DFT results

| crystal | symmetry | system | method | result |
|---|---|---|---|---|
| Ti3Mn2Cd | P4/mmm | - | r2SCAN | ρ 6.76 g/cm³; energy relative to competing phases 13 meV atom⁻¹; E_coh per atom 3.69 eV atom⁻¹; density of states at the Fermi level 0.47 per eV per atom |
| GaZr4Se8 | R-3m | - | r2SCAN+rVV10 | magnetic moment 0.00 μ_B/atom |
| AgMg2InS4 | Cm | (001) slab | r2SCAN+rVV10 | surface energy 0.63 J m⁻² |
| AuSiP | R3m | - | rev-vdW-DF2 | ρ 6.96 g/cm³; energy relative to competing phases -91 meV atom⁻¹ |
| Th5Rh2 | C2/c | (40-1) slab | r2SCAN | electron work function 3.02 eV |
| BeZnSn2As4 | I-4 | - | HSE06 | calculated energy gap 1.21 eV |
| rhombohedral cadmium metastannate | - | - | HSE06+D3 | formation energy from the elements -1.54 eV atom⁻¹ |
| Ruddlesden–Popper Sr3Ti2O7 | - | - | r2SCAN | lattice thermal conductivity along the a axis at 300 K from the Boltzmann transport equation with r2SCAN 5.83 W/mK; b-axis lattice thermal conductivity at 300 K from the Boltzmann transport equation with r2SCAN 5.83 W/mK; κL,c(300 K) from DFT (r2SCAN) + phonon BTE 3.02 W/mK; phonon mean free path at 50% cumulative lattice thermal conductivity at 300 K (BTE, r2SCAN) 3.1 nm; isotopically pure average lattice thermal conductivity at 300 K (r2SCAN, BTE) 4.91 W/mK; four-phonon scattering fraction for heat-carrying modes at 300 K from the Boltzmann transport equation with r2SCAN 13.9 % |
| La2Pd5Ga3 | P-4m2 | - | r2SCAN | volume per atom 19.5 Å3/atom |
| YIr2Ga2 | P4/nmm | (104) slab | r2SCAN | surface energy 1.61 J m⁻² |
| Sc3AlC4 | Cm | - | r2SCAN | ρ 3.39 g/cm³; energy relative to competing phases 188 meV atom⁻¹; E_coh per atom 6.16 eV atom⁻¹; density of states at the Fermi level 0.14 per eV per atom |
| ordered Mg0.2Zn0.8Se | P3m1 | - | r2SCAN | ρ 4.82 g/cm³; energy relative to competing phases 13 meV atom⁻¹; E_coh per atom 2.98 eV atom⁻¹ |